At the harmonic transition-state theory on RPBE//rev-vdW-DF2 level, the SiI* → I* + Si* step on silicon-terminated TaSi2(10-12) (remark: the saddle is mainly another motion than the bond's breaking) shows a log10 k_f(200 °C) in s⁻¹ of 6.1, a log10 k_f(300 °C) in s⁻¹ of 7.2 and a log10 k_f(400 °C) in s⁻¹ of 8.0. At the harmonic transition-state theory on RPBE//rev-vdW-DF2 level, the AlH(CH3)2Cl + Ti(CH3)Cl2 → Ti(CH3)2Cl2 + AlH(CH3)Cl reaction with all species adsorbed on Al-terminated Al3Ti(110) shows a log10 of the site-normalized forward rate constant in s⁻¹ at unit coverages, 200 °C of 4.4, a log10 of the site-normalized forward rate constant in s⁻¹ at unit coverages, 300 °C of 5.8, a log10 of the site-normalized forward rate constant in s⁻¹ at unit coverages, 400 °C of 6.8 and a lg(k_rev/s⁻¹) at 300 °C, site-normalised, unit coverages of 3.2. According to harmonic transition-state theory on r2SCAN+rVV10//rev-vdW-DF2, the reaction Al(CH3)2* → Al(CH3)* + CH3* on Al/Ni-terminated NiAl(110) (remark: the same calculation in rev-vdW-DF2 missed its lab check on barriers) has a log10 k_f(200 °C) in s⁻¹ of 7.8, a log10 k_f(300 °C) in s⁻¹ of 8.5, a log10 k_f(400 °C) in s⁻¹ of 8.9 and a lg(k_rev/s⁻¹) at 300 °C, site-normalised, unit coverages of 10.1. At the harmonic transition-state theory on RPBE//rev-vdW-DF2 level, the reaction CH2NH* → CH2N* + H* on Si-terminated tetragonal WSi2(112) shows a log10 k_f(200 °C) in s⁻¹ of -0.5, a log10 k_f(300 °C) in s⁻¹ of 1.8, a log10 k_f(400 °C) in s⁻¹ of 3.4, a lg(k_rev/s⁻¹) at 300 °C, site-normalised, unit coverages of -0.5 and a reactive sticking coefficient at 300 °C (log10) of -5.8.